Simulation summary

## MgZn<sub>3</sub>Sn<sub>2</sub>Si<sub>2</sub>O<sub>12</sub> (R3, rhombohedral)
rigid-ion Morse (force field) results
C<sub>44</sub>: 41.69 GPa
largest normal-mode wavenumber at the simulation cell's Brillouin-zone center: 835.2 cm-1
mixing energy relative to Zn<sub>2</sub>SnSiO<sub>6</sub> and Mg<sub>2</sub>SnSiO<sub>6</sub> in the R3 structure: -1.374 meV/atom
Poisson's ratio (Voigt–Reuss–Hill average): 0.311
polycrystalline longitudinal sound velocity: 6.550 km/s
S-wave velocity of the polycrystalline material: 3.433 km/s

## Fe2Co3Ni3 (P4mm)
SevenNet-0 (machine-learned potential) results
C<sub>44</sub>: 72.69 GPa
Poisson's ratio (Voigt–Reuss–Hill average): 0.369